Computed values

SiO2 (amorphous, surface OH: 4.1 nm⁻²), band of the rock of CH3 bonded to C (mixed with the O-C stretch of CH3 bonded to O; C-C stretch of CH2 bonded to C and Si; the higher in wavenumber of 2 such; one mode per cell) at the reacting site after the step O-H* + Si(nPr)(OMe)3 → O-Si(nPr)(OMe)2* + MeOH, 1.5 nm² cell / rev-vdW-DF2 (remark: not checked against measurements; one small patch, and a learned potential made the glass; the product may have lower forms) / out-of-plane IR intensity per cell 3.9 km/mol
bare Si(001) slab with the (2×1) reconstruction, band of the Si-Si stretch of Si bonded to two Cl and two Si (mixed with the symmetric Si-Cl stretch of Cl bonded to Si; the higher in wavenumber of 2 such; one mode per cell) at the reacting site after the step SiCl2(g) → SiCl2* (at the two atoms of one dimer (bare Si and bare Si)), 2.4 nm² cell / GGA-PBEsol (remark: not checked against measurements; the product may have lower forms) / out-of-plane IR intensity per cell 65 km/mol
β-Si3N4(0001) covered with NH2 (6.0 nm⁻²) and NH (6.0 nm⁻²), band of the C-H stretch of CH3 bonded to N (the 2nd highest in wavenumber of 3 such; one mode per cell) at the reacting site after the step N-H* + HfCp(NMe2)3 → N-Hf(C5H5)(NMe2)2* + HNMe2, 1.5 nm² cell / rev-vdW-DF2 (remark: not checked against measurements; the product may have lower forms) / out-of-plane IR intensity per cell 0.9 km/mol
hydroxyl-terminated monoclinic HfO2(-111) with 2.3 terminal and 2.3 bridged OH per nm², band of the Hf-O stretch of OH bonded to Hf (mixed with the torsion of OH bonded to Hf; one mode per cell) at the reacting site before the step O-H* + SiMe2(NMe2)2 → O-SiMe2(NMe2)* + HNMe2, 1.3 nm² cell / GGA-PBEsol (remark: not checked against measurements) / out-of-plane IR intensity per cell 29 km/mol
(2×1)-reconstructed Ge(100) surface with each dimer atom capped by a single H, band of the Ge-N stretch of N bonded to two C and Ge (mixed with the skeletal bend at N bonded to two C and Ge; one mode per cell) at the reacting site after the step Ge-H* + SiMe3(NMe2) → Ge-NMe2* + SiHMe3, 1.3 nm² cell / rev-vdW-DF2 (remark: not checked against measurements; the product may have lower forms) / out-of-plane IR intensity per cell 6.3 km/mol
hydroxylated α-Al2O3(0001) slab bearing 15.3 bridging OH per square nanometer of surface, band of the O-H stretch of hydrogen-bonded OH bonded to two Al (one mode per cell) at the reacting site before the step O-MoF5* + H2O → O-MoF4(OH)* + HF (earlier: MoF6 binds at O-H and loses F as HF), 1.4 nm² cell / GGA-PBEsol (remark: not checked against measurements; rough, from few k-points) / total in-plane IR intensity per cell (both components added) 76 km/mol